DFT results

With BEEF-vdW, we obtain for neutral Rh_{Mg} (next to 1 Ir, 4 Mg, 3 Rh and 3 Sn) in hexagonal Sn₂RhIrMg₄ (P6̄m2, no. 187) (32-atom supercell, elemental reference states) (remark: doubtful: it includes the strain energy of another functional's geometry) an E_f of 0.09 eV. Calculations on Hg substituting for Zn (9-fold site) in Y3Zn4Al7 (C2/m) (1 in 12) with DFT (LDA) (remark: doubtful: it includes the strain energy of another functional's geometry) yield a ΔE_sub of 0.04 eV. With PBEsol+D3(BJ), we obtain for P_{O} (site 4 of 4) in orthorhombic Sn₃GeO₈ (Pmmm, no. 47) (sublattice concentration 1/16) (remark: doubtful: it includes the strain energy of another functional's geometry) a ΔE_sub of 5.19 eV. With DFT-r2SCAN, we obtain for a vanadium atom occupying an yttrium lattice site in tetragonal YB₄ (P4/mbm, no. 127) (sublattice concentration 1/8) a DOS within ~0.4 eV of E_F of 0.166 states/eV per atom, a total spin moment per cell of 0.008 Bohr magnetons and a maximum local spin moment of 0.021 Bohr magnetons.